Calculated properties

According to optPBE-vdW, the (11-20) Co<sub>3</sub>Ru surface (P-6m2, hexagonal) (7.7 Å film) (remark: doubtful: it includes the strain energy of another functional's geometry) has a specific surface energy of 2.66 J/m². At the r2SCAN+rVV10 level, the (001) NbInO<sub>4</sub> surface (C2/m, monoclinic) (13.3 Å film) (remark: doubtful: it includes the strain energy of another functional's geometry) shows a specific surface energy of 1.14 J/m². At the HSE06 hybrid DFT level, the (010) Cu<sub>2</sub>NiSc<sub>3</sub> surface (Cmmm, orthorhombic) (13.4 Å film) (remark: doubtful: it includes the strain energy of another functional's geometry) shows a specific surface energy of 1.37 J/m². At the DFT (PBEsol) level, the (100) Bi<sub>2</sub>Ag<sub>2</sub>Ba surface (P4/nmm, tetragonal) (4.9 Å film) shows a specific surface energy of 0.57 J/m². At the HSE06 hybrid DFT level, the (010) Ca<sub>2</sub>SrTe<sub>3</sub> surface (Immm, orthorhombic) (16.1 Å film) shows a specific surface energy of 0.30 J/m². At the SevenNet-0 (machine-learned potential) level, the (11-20) TbNaS<sub>2</sub> surface (R-3m, rhombohedral) (7.9 Å film) shows a specific surface energy of 0.82 J/m². According to BEEF-vdW, the (111) Sn<sub>2</sub>Ti<sub>6</sub>O surface (Fm-3m, cubic) (19.1 Å film) (remark: doubtful: it includes the strain energy of another functional's geometry) has a specific surface energy of 1.64 J/m². At the HSE06 hybrid DFT level, the (101) surface of YbPb (P4/mmm) (8.3 Å film) (remark: doubtful: it includes the strain energy of another functional's geometry) shows a specific surface energy of 0.52 J/m². According to HISS+SOC, the (010) ordered Mg<sub>0.5</sub>Cd<sub>0.5</sub>S surface (Pmc2<sub>1</sub>, orthorhombic) (14.1 Å film) (remark: doubtful: it includes the strain energy of another functional's geometry) has a specific surface energy of 0.45 J/m². According to DFT (PBEsol), the (110) surface of MgRhSb (F-43m) (6.6 Å film) has a specific surface energy of 1.08 J/m². According to DFT-LDA, the (11-20) Zn<sub>2</sub>Cd<sub>3</sub>S<sub>2</sub>Te<sub>3</sub> surface (R3m, rhombohedral) (6.4 Å film) (remark: doubtful: it includes the strain energy of another functional's geometry) has a specific surface energy of 0.33 J/m². At the DFT-LDA level, the (010) CdGePAs surface (Cc, monoclinic) (4.1 Å film) (remark: doubtful: it includes the strain energy of another functional's geometry) shows a specific surface energy of 0.62 J/m². According to DFT-LDA, the (110) L21 InAg<sub>2</sub>Y surface (7.3 Å film) (remark: doubtful: it includes the strain energy of another functional's geometry) has a specific surface energy of 1.30 J/m². At the r2SCAN meta-GGA level, the (101) AgY<sub>4</sub>La surface (P4/mmm, tetragonal) (10.4 Å film) shows a specific surface energy of 1.08 J/m². According to SCAN+rVV10, the (110) ordered In<sub>0.5</sub>Ga<sub>0.5</sub>Sb surface (Pmc2<sub>1</sub>, orthorhombic) (7.7 Å film) (remark: doubtful: it includes the strain energy of another functional's geometry) has a specific surface energy of 0.51 J/m². At the r2SCAN meta-GGA level, the (100) Bi<sub>2</sub>Sr<sub>4</sub>O surface (I4mm, tetragonal) (5.0 Å film) shows a specific surface energy of 0.60 J/m². According to DFT-LDA, the (11-20) GaAuSc surface (P6<sub>3</sub>/mmc, hexagonal) (6.6 Å film) (remark: doubtful: it includes the strain energy of another functional's geometry) has a specific surface energy of 1.92 J/m². According to r2SCAN meta-GGA, the (11-20) Ni<sub>3</sub>Co surface (R-3m, rhombohedral) (6.1 Å film) has a specific surface energy of 2.52 J/m². According to BLYP, the (100) HgK<sub>2</sub>GeSe<sub>4</sub> surface (I-42m, tetragonal) (7.9 Å film) (remark: doubtful: it includes the strain energy of another functional's geometry) has a specific surface energy of 0.14 J/m². According to HSE06 hybrid DFT, the (110) Pt<sub>3</sub>Mo surface (Pmmm, orthorhombic) (9.0 Å film) (remark: doubtful: it includes the strain energy of another functional's geometry) has a specific surface energy of 1.96 J/m². According to MEAM (force field), the (0001) Ni<sub>3</sub>Mn surface (R-3m, rhombohedral) (4.0 Å film) has a specific surface energy of 1.54 J/m². At the r2SCAN meta-GGA level, the (110) surface of LaYGa2 (P4/mmm) (15.3 Å film) shows a specific surface energy of 1.00 J/m². According to DFT (PBEsol), the (110) TlRbS surface (C2/m, monoclinic) (16.8 Å film) has a specific surface energy of 0.20 J/m². At the DFT (PBEsol) level, the (110) GaCoMo surface (I4mm, tetragonal) (13.7 Å film) shows a specific surface energy of 2.28 J/m². According to DFT (PBEsol), the (001) arsenopyrite-type IrN<sub>2</sub> surface (4.6 Å film) (remark: doubtful) has a specific surface energy of 0.73 J/m². At the MACE-MPA-0 (machine-learned potential) level, the (010) GeO<sub>2</sub> surface (Pna2<sub>1</sub>, orthorhombic) (14.3 Å film) shows a specific surface energy of 1.30 J/m². At the r2SCAN meta-GGA level, the (100) InAgGeO<sub>4</sub> surface (I-4, tetragonal) (13.5 Å film) shows a specific surface energy of 0.85 J/m². According to DFT (PBEsol), the (010) GaInSe<sub>3</sub> surface (Cc, monoclinic) (6.0 Å film) has a specific surface energy of 0.32 J/m². According to DFT-LDA, the (11-20) TlAgO<sub>2</sub> surface (R-3m, rhombohedral) (12.0 Å film) (remark: doubtful: it includes the strain energy of another functional's geometry) has a specific surface energy of 0.71 J/m². At the HSE06 hybrid DFT level, the (110) NbK<sub>3</sub>Se<sub>2</sub>Te<sub>2</sub> surface (Fmm2, orthorhombic) (8.1 Å film) shows a specific surface energy of 0.16 J/m². According to SevenNet-0 (machine-learned potential), the (11-20) surface of CsLaTe2 (R3m) (7.0 Å film) has a specific surface energy of 0.38 J/m². At the PET-OMat-S (machine-learned potential) level, the (10-11) CoIr surface (P-3m1, trigonal) (6.6 Å film) shows a specific surface energy of 2.70 J/m².